First-principles data

Mg2Ag2BiSb in Imma
functional: WC
remark: doubtful: it includes the strain energy of another functional's geometry
formation energy referenced to the P4/nmm phases of MgAgBi and MgAgSb: 5.011 meV atom⁻¹